We ran a learned potential, on a structure that the potential relaxed and DFT didn't on PtReZr2 (Fm-3m) and found that its volume after relaxation with a machine-learning interatomic potential instead of DFT is 17.85 Å3/atom, its ΔEf with both energy and relaxation from an ML potential instead of DFT is -0.627 eV atom⁻¹ and its MLIP energy above competing phases (MLIP-relaxed structure, no DFT relaxation) is 94 meV per atom. We ran a learned potential, on a structure that the potential relaxed and DFT didn't on ZrMo6Se8 (R-3) and found that its volume after relaxation with a machine-learning interatomic potential instead of DFT is 19.06 Å3/atom, its ΔEf with both energy and relaxation from an ML potential instead of DFT is -0.681 eV atom⁻¹ and its MLIP energy above competing phases (MLIP-relaxed structure, no DFT relaxation) is 71 meV per atom. We ran a learned potential, on a structure that the potential relaxed and DFT didn't on Ga3RhNi3Ge (R3) and found that its volume after relaxation with a machine-learning interatomic potential instead of DFT is 12.80 Å3/atom, its ΔEf with both energy and relaxation from an ML potential instead of DFT is -0.508 eV atom⁻¹ and its MLIP energy above competing phases (MLIP-relaxed structure, no DFT relaxation) is 6 meV per atom. When Cu2KP (I41/amd) is calculated with a learned potential, on a structure that the potential relaxed and DFT didn't, the volume after relaxation with a machine-learning interatomic potential instead of DFT is 23.91 Å3/atom, the ΔEf with both energy and relaxation from an ML potential instead of DFT is -0.185 eV atom⁻¹ and the MLIP energy above competing phases (MLIP-relaxed structure, no DFT relaxation) is 101 meV per atom.